First-principles data

According to r²SCAN, SnTa3S6 (P63/mcm) has a density of 6.69 g/cm³, an energy above competing phases of -34 meV/atom, a cohesive energy of 5.62 eV/atom and a states at Fermi level of 0.25 per eV per atom.
At the the study of doping limits (r2SCAN, against HSE06's band edges) level, Na2ZnGeO4 (Pc) shows a n-type doping limit below the conduction-band bottom of -0.18 eV and a p-type doping limit above the valence-band top of 1.56 eV.
According to band alignment in G0W0 (on r2SCAN's bands), the (001) surface of NaSrSnNbO6 (P21) has an ionisation energy by G0W0 of 7.11 eV and an electron affinity by G0W0 at the most stable face of 1.58 eV.
At the r2SCAN+rVV10 level, B19′ ZrCu shows a bulk modulus of 128 GPa. In the lab, ZrCu (amorphous) shows a bulk modulus of 101.2 GPa.
According to r2SCAN with independent particles and HSE06's gap, where absorption reaches 1 per μm, HoTa3O9 (#11) (gap: HSE06, wavelength: 589, thickness: 500) (remark: by direct transitions alone, 0.16 eV above the indirect gap) has a photon energy at which absorption reaches 1 per μm of 5.11 eV.
At the r²SCAN level, La4Cu3Si (#25) shows a density of 6.31 g/cm³, an energy above competing phases of 45 meV/atom, a cohesive energy of 4.31 eV/atom and a states at Fermi level of 0.84 per eV per atom.
At the HSE06 level, double perovskite Sr2ScSbO6 (#14) shows a calculated least direct gap of 5.80 eV, a density of 5.61 g/cm³ and an energy above competing phases of -83 meV/atom. Experimentally, Sr2ScSbO6 (tetragonal) has a density of 5.49 g/cm³.
At the r2SCAN+D4 level, TiGeTe4 (#36) shows a density of 6.10 g/cm³ and an energy above competing phases of 8 meV/atom.
At the r2SCAN+U level, ABW-type CsFeSiO4 shows a shear modulus of 20 GPa and a Young's modulus of 53 GPa.
At the r²SCAN level, Gd3Ni7B2 (#194) shows a bulk modulus of 143 GPa.
At the r²SCAN level, ScMn6Ge6 (#191) shows a calculated band gap of 0.0 eV.
According to r2SCAN with independent particles and HSE06's gap, at long wavelengths, K2TiO3 (Cmcm) (gap: HSE06, wavelength: 589, thickness: 500) has a long-wave refractive index by independent particles of 1.78 and a long-wave birefringence by independent particles of 0.067.